Simulation summary

* low-cristobalite SiO₂(101) (single-silanol coverage: 4.9 nm⁻²), band of the bend of CH bonded to two C and Hf (the 7th highest in wavenumber of 7 such; 2 modes per cell) at the reacting site after the step O-H* + Hf(MeCp)2Me(OMe) → O-Hf(MeCp)Me(OMe)* + MeCpH, 1.6 nm² cell: r2SCAN+rVV10 (remark: not checked against measurements; the product may have lower forms) infrared band strength per cell for out-of-plane polarisation 41 km/mol
* Zr(NMe2)4 adsorbed on Si(111), with one CH3 on each top Si atom, coverage 0.87 per nm², intact: r2SCAN+rVV10 surface preparation energy (distortion to the adsorption geometry) 0.01 eV, adsorbate preparation energy 0.14 eV, ΔE_int of the deformed adsorbate and slab -0.71 eV, nonlocal correlation contribution to the adsorption energy (dispersion) -0.54 eV
* reactant complex of the gas-phase ligand exchange IrF6 + Al(N(CH3)2)3 → Ir(N(CH3)2)F5 + Al(N(CH3)2)2F, quartet: r2SCAN-D4//ωB97X-D3(BJ) (remark: not checked against measurements; spin-contaminated; strong spin-orbit coupling is left out) enthalpy minus the summed enthalpies of the isolated reactants, all at 298 K -325.9 kJ/mol
* amorphous In-Ga-Zn oxide (In:Ga:Zn = 1:3:2), Zn atom (bonded to 4 O and 1 H; to 5 O without the defect; 1.96 Å from the defect) at interstitial H (charge -1; as H on metal; nearest metals In at 1.9 Å, Ga at 1.9 Å, Zn at 2.0 Å, Ga at 3.1 Å and Ga at 3.3 Å): LAK on r2SCAN geometries (remark: such values missed their lab check; a learned potential made the glass; usually not the lowest form at this charge) ⁶⁷Zn quadrupole coupling constant (C_Q) 19.1 MHz